Simulation summary

r2SCAN on PBEsol geometries run on TaN (space group P-6m2), randomly placed Ta vacancies, 11.8 per 100 lattice sites, or 24% of the Ta sites (remark: a cell changed shape, which a film might not allow) finished: density of states at the Fermi level = 0.23 states/(eV atom)
ωB97M-V//r2SCAN+rVV10 run on trisilylamine adsorbed on bare MgO(100), coverage 0.71 per nm², intact (remark: not checked against measurements; at best metastable, as a reacted form is lower in r2SCAN+rVV10) finished: adsorption energy, negative when adsorption is favourable = -1.23 eV
DFT (PBEsol) run on monoclinic ZrO2 (space group P21/c), interstitial Li (Li_i) diffusion, path: the lowest for long-range travel within one plane, charge +1 (remark: a rival form or path lies close; not checked against measurements) finished: lowest eigenvalue of the saddle-point elastic dipole tensor relative to the orientation-averaged ground state (positive for lattice expansion) = -4.9 eV, intermediate principal value of the saddle-point elastic dipole tensor relative to the orientation-averaged ground state (positive = expansive) = 7.7 eV, maximum eigenvalue of the elastic dipole difference P_saddle − ⟨Pgs⟩, with ⟨ ⟩ the average over orientations (positive = expansive) = 9.5 eV
PBEsol ΔSCF on r2SCAN+rVV10 geometries run on amorphous Si3N4 with areal densities of 4.3 × 10¹⁴ NH2/cm² and 4.3 × 10¹⁴ NH/cm², O atom (bonded to Ru; accepting 2 H bonds from N) of intact adsorbed RuO4, coverage 0.86 per nm² (remark: not checked against measurements; one small patch, and a learned potential made the glass; the surface is metastable, as it has a lower form; a bond of the surface opens; less sure, as electrons probably drifted into a level that the hole pulls down) finished: O 1s core-level shift (CLS) from the line of O bound to Ru in gas-phase RuO4 = -4.91 eV
RPBE//rev-vdW-DF2 run on Ti(CH3)2Cp2 adsorbed on Si-terminated C54-TiSi2(111) precovered with 17.6 Ti per nm², 1.82 nm² cell (remark: the same calculation in rev-vdW-DF2 missed its lab check on clean surfaces; the program warned about an electronic state; it may split as it lands) finished: surface binding energy of the adsorbate, Eb (negative if bound) = -0.73 eV
DFT (LDA) run on rock salt Al0.67Sc0.33N with Mg on 12.5% of the cation sites and compensating vacancies on 4.17% of the N sites, stress-free, one quasi-random Al26Sc16Mg6N46 cell (remark: the same calculation in r2SCAN+rVV10 missed its lab check) finished: total energy relative to the wurtzite structure = -71.5 meV per formula unit
DD-PBE0 on HSE06 geometries run on quartz (SiO2) (space group P3221), native O interstitial neighboring a native O interstitial, charge +1, spin 1/2, about C2 symmetry, nucleus: O with 2 Si at 1.64 Å, 2.08 Å from the atom with the most spin, mean of 2 alike finished: Fermi contact hyperfine coupling a_iso of ¹⁷O = 3.42 MHz, uniaxial hyperfine constant b of the oxygen-17 nucleus (A∥ = a + 2b) = 3.36 MHz, Voronoi spin population of the atom = -0.020 electrons
ωB97M-V/SMD//B3LYP-D4 run on aqueous Si(NHSiH3)(OSiH3)(OH)-NHSiH3 + HF + H3O⁺ reaction (Si–N cleavage, silicon oxynitride cluster model), 3 further explicit waters, etchant at 1 mol/L, its parts already together, associative path (remark: this method missed its lab check; no saddle was found, so a constrained structure stands in for it) finished: third-step (Si–N bond scission) transition-state electronic energy relative to the reactants at infinite separation = -67.9 kJ mol⁻¹
r2SCAN+rVV10 run on fully strained (unrelaxed in-plane) epitaxial Mg layer on Zr(0001), 2 monolayers (remark: the slab's magnetism may be an artefact) finished: electron work function = 4.10 eV, nearest-neighbour distance between first-layer atoms and substrate Zr atoms = 3.24 Å, unsigned Hirshfeld spin moment per atom in the outermost layer = 0.00 μB
r2SCAN+rVV10//rev-vdW-DF2 run on elementary step cyclo[CH(SiH)CHCHCHCH]_ads → Cp_ads + SiH_ads at the cobalt/silicon-terminated CoSi(100) surface (remark: not checked against measurements; the slab's lower magnetic state isn't used) finished: reaction energy with each species adsorbed separately = 0.47 eV
DFT (PBEsol) run on yttrium-doped wurtzite AlN (16.7% of cation sites), (0001) film at +1% biaxial strain, one quasi-random Al40Y8N48 cell, single domain (remark: not checked against measurements) finished: 33 component of the piezoelectric stress tensor e = 2.12 C m⁻², 31 component of the piezoelectric stress tensor e = -0.72 C m⁻², 15 component of the piezoelectric stress tensor e = -0.33 C m⁻², e31,f piezoelectric coefficient of a substrate-clamped film = -1.69 C m⁻²
r2SCAN on r2SCAN+rVV10 geometries run on amorphous InGaZnO4 with 6.9 OH per nm², Al atom (in C2H6Al; bonded to 2 C, and to 2 O of the surface) of reacted AlMe3 (split into C2H6Al (on O) and CH3 (on Ga)), coverage 0.86 per nm² (remark: one small patch, and a learned potential made the glass; the surface is metastable, as it has a lower form; other products may be lower) finished: net Bader charge of the aluminum atom in the ground state = 2.37 e, Bader charge of Al with the core hole (hole charge included) = 2.59 e, screening electrons gained by the adsorbate with the core hole (Bader count, which overstates charge transfer) = 0.27
ωB97M-V with measured sublimation enthalpies and rev-vdW-DF2's formation energy of the solid run on reaction 1/2 [NiCl2]2(g) + 6 SiH3Cl(g) → NiSi2(s) + 4 SiCl2(g) + 9 H2(g) (remark: this method missed its lab check) finished: reaction enthalpy at 298 K = 2.08 eV
PBE0-D3(BJ)//ωB97X-D3(BJ) run on process e⁻ + SbCl2(SH) → SbCl2⁻ + SH (DEA, gas phase) (remark: not checked against measurements; a ground state's spin is unsure) finished: 0 K thermochemical threshold energy = 0.80 eV
ωB97X-D3(BJ) run on initial complex formed between AlH(CH3)2 and HCOOH in the gas phase before protolytic cleavage to Al(HCOO)(CH3)2 and H2, singlet finished: H–H distance (bond formed in the reaction) = 1.34 Å, bond order (Mayer) of the H-H bond created by the reaction = 0.23
DFT (r2SCAN) run on 4H-SiC, N substitutional on C neighboring a N substitutional on C, 4H polytype, charge 0, Cs symmetry finished: average N–Si bond length (3 bonds) for the defect N atom farther from its nearest Si = 1.844 Å, ⟨d(N–Si)⟩ (3 neighbors, defect N with the smaller minimum N–Si distance) = 1.803 Å, net integrated spin magnetization = 0 μB